ScCo2CP in Cmcm, #63 was studied in DFT (r2SCAN), where its mean atomic volume equals 12 Å^3/atom.
Within DFT (r2SCAN), RbLa2Ti2NbO10 in P4mm is found to have a mean atomic volume of 14 Å^3/atom.